1. amorphous InGaZnO4 (cooled at 3 K/ps), O atom (bonded to 1 In, 2 Ga and 1 Zn; 2.79 Å from the defect) at an O vacancy holding one H (charge +1; as H on metal; the missing O was bonded to 2 Ga and 1 Zn; nearest metals Ga at 1.8 Å, Ga at 2.0 Å, Zn at 2.7 Å, Zn at 2.9 Å and Zn at 3.2 Å): LAK on r2SCAN geometries (remark: such values missed their lab check; a learned potential made the glass) ¹⁷O quadrupolar coupling constant C_Q 2.10 MHz